{"formula": "hafnon (hafnium orthosilicate)", "case": "Mn at the Hf position (Mn_{Hf}), charge -1, spin 2, about C2v symmetry, nucleus: Si with 4 O at 1.61 to 1.63 Å, 2.85 Å from the atom with the most spin", "xc": "hybrid DFT (HSE06)", "∫(ρ↑ − ρ↓) dV over the atom's Voronoi cell [electrons]": 0.000, "PAW-sphere p spin population of the atom [electrons]": 0.001, "integrated d spin density inside the atomic PAW sphere [electrons]": -0.001}
{"formula": "hydroxylated (0001) surface of hexagonal La2O3 with 10.0 OH groups per nm²", "case": "C atom (in C7H12HfNO; bonded to 3 H and N; one of 2 alike) of the adsorbed product of the step O-Hf(C5H5)(NMe2)2* + H2O → O-Hf(C5H5)(NMe2)(OH)* + HNMe2 (earlier: HfCp(NMe2)3 binds at O-H and loses NMe2 as HNMe2), adsorbed at an areal density of 0.83/nm²", "xc": "r2SCAN ΔSCF on r2SCAN+rVV10 geometries", "remark": "its lab check passed, but had no case like this; one of several forms of this termination; the surface is metastable, as it has a lower form; the product may have lower forms; a little less sure, as it converged slowly", "C 1s core-level binding energy (CLBE, from the surface's pre-adsorption vacuum level, aligned to one measured peak) [eV]": 289.26}
{"formula": "β-silicon nitride", "case": "Sr at the Si position (Sr_{Si}), 1×10²⁰ cm⁻³ defects in the -2 charge state, Sr displaced on relaxation into an interstitial–vacancy-like pair, without phonon–carrier scattering", "xc": "r2SCAN + T-matrix and Boltzmann transport", "remark": "this method missed its lab check on dopants that give free carriers; the defect's scattering is probably a little low; this method makes the pure crystal's conductivity far too high", "κL (⊥ c, 300 K) [W m⁻¹ K⁻¹]": 52.0, "κph(300 K) along c [W m⁻¹ K⁻¹]": 83.8}
{"formula": "hydrogenated amorphous silicon carbonitride (a-SiCN:H, 21 at.% H, Si46N32C26H28 cell)", "case": "reaction Si-H + HCl → Si-Cl + H2 of one molecule with one Si-H bond, at one 1.5 Å bond picked as typical, with the attacked Si bonded to H at 1.50, C at 1.78, C at 1.82 and C at 1.97 Å, and the leaving H to 1 Si, with the molecule beside it, before it reacts", "xc": "r2SCAN+rVV10", "remark": "the glass is a bond-switching model", "atoms-in-molecules (AIM) charge on the Si undergoing attack [e]": 2.76, "Bader charge of the leaving hydrogen [e]": -0.67, "partial charge (Bader) on the molecule's Cl [e]": -0.38, "net Bader charge on the transferring H [e]": 0.35}
{"formula": "(Ca, Zr) co-doped layered hexagonal AlN with 16.7% Ca and 16.7% Zr on the cation sites, layers held flat", "case": "in-plane cell vectors of the wurtzite phase's (0001) plane scaled by -1% biaxial strain, one special quasi-random Al32Ca8Zr8N48 cell", "xc": "r2SCAN+rVV10", "unit-cell volume per cation site [Å3]": 22.04, "c/a axial ratio": 1.452, "half the trace of the in-plane stress tensor (tensile positive) [GPa]": -24.7}
{"formula": "substitutional Si replacing one Ti atom at a depth of 2.2 Å beneath the TiN(100) surface", "xc": "BEEF-vdW on rescaled rev-vdW-DF2 geometries", "remark": "the same calculation in rev-vdW-DF2 missed its lab check on pure metals; run without spin, though it may be magnetic", "ΔE_sub (Si from Si(s), Ti to Ti(s)) [eV]": 3.89}
{"formula": "reaction Si(CH3)3(NHSiF3) + HF → Si(CH3)3(NH2) + SiF4 in aqueous solution", "case": "in pure water, 1 M undissociated molecules, continuum solvation only", "xc": "PBE0-D3(BJ)/SMD//B3LYP-D4", "remark": "checked against only a few measurements; the continuum hydrates HF too weakly", "reaction free energy at 25 °C [kJ/mol]": -26.8}
{"formula": "hydroxylated monoclinic HfO2(-111) surface with terminal and bridging OH densities of 2.3 and 2.3 nm⁻², respectively", "case": "reaction O-H* + O-Hf(OtBu)3* → (O)2Hf(OtBu)2* + tBuOH (later ligand exchange; following O-H* + Hf(OtBu)4 → O-Hf(OtBu)3* + tBuOH; the grafted Hf is bonded to two O of the surface), periodic surface cell, 1.31 nm²", "xc": "r2SCAN+rVV10", "remark": "may be largely strain; other bonds change too", "product-state bond length of the newly formed Hf–O bond [Å]": 1.95}